DFT results

At the r2SCAN + transition-state theory with r2SCAN vibrations level, the Si vacancy on Ni/Si-terminated fluorite NiSi2(331) (bulk-truncated surface, most stable termination) (remark: this method missed its lab check on pure metals' adatoms; which defect holds an off-stoichiometry is unsure; this ideal face wouldn't be stable in equilibrium) shows a log10 of the surface mass-transport diffusivity δD in cm³/s at 100 °C (along [-110], stoichiometric crystal) of -38.9, a log10 of the surface mass-transport diffusivity δD in cm³/s at 300 °C (along [-110], stoichiometric crystal) of -28.3 and a log10 of the surface mass-transport diffusivity δD in cm³/s at 400 °C (along [-110], stoichiometric crystal) of -25.3.
At the RPBE + transition-state theory with r2SCAN vibrations level, the silicon vacancy defect on the (011)-oriented surface of MnP-type IrSi terminated by Si atoms (bulk-truncated surface, most stable termination) (remark: the same calculation in r2SCAN missed its lab check on pure metals' adatoms; the perfect crystal would probably distort at 0 K; a lower path may exist; the crystal distorts easily, so it may depend on the cell; may not be converged with the cell's size) shows a log10 of the surface mass-transport diffusivity δD in cm³/s at 100 °C (along [100], stoichiometric crystal) of -53.3, a log10 of the surface mass-transport diffusivity δD in cm³/s at 300 °C (along [100], stoichiometric crystal) of -37.5 and a log10 of the surface mass-transport diffusivity δD in cm³/s at 400 °C (along [100], stoichiometric crystal) of -33.1.